First-principles data

* (10-12)-oriented hexagonal Sc<sub>2</sub>SiBSe surface (P6<sub>3</sub>/mmc): DFT (r2SCAN) surface energy 1.2 J/m²
* monoclinic HfTeO<sub>5</sub> (C2/c): DFT (r2SCAN) lattice thermal conductivity along a at 300 K by the Boltzmann equation in r2SCAN 18.01 W/(m K), lattice thermal conductivity along b at 300 K by the Boltzmann equation in r2SCAN 9.36 W/(m K), lattice thermal conductivity along c at 300 K by the Boltzmann equation in r2SCAN 8.08 W/(m K), free path beyond which half of the heat is carried at 300 K by the Boltzmann equation in r2SCAN 40.2 nm, mean lattice thermal conductivity with one isotope of each element at 300 K by the Boltzmann equation in r2SCAN 12.55 W/(m K), share of the heat-carrying phonons' scattering that is by four-phonon collisions at 300 K by the Boltzmann equation in r2SCAN 6.4 %